First-principles data

MoO2Br2* → MoOBr2* + O* on tetragonal MoSi2(112), Si-terminated, 4.0 N(CH3)2 nm⁻² precoverage, 1.24 nm² surface supercell by rev-vdW-DF2 (remark: the surface itself rearranges) -> d(Mo–O) at the transition state for the bond being cleaved 2.45 Å, abs(ν_imag) at the TS, rigid slab 181 cm^-1, q_Bader(ads) at the TS -3.07 e, ZPE difference between transition state and initial state -0.02 eV
Mo(acac)3* → Mo(acac)2* + acac* step on molybdenum (110) bearing 4.6 adsorbed CH3 per nm², 1.75 nm² cell, acac: acetylacetonate by rev-vdW-DF2 -> d(Mo–O) at the transition state for the bond being cleaved 2.88 Å, abs(ν_imag) at the TS, rigid slab 127 cm^-1, q_Bader(ads) at the TS -2.75 e, ZPE difference between transition state and initial state -0.05 eV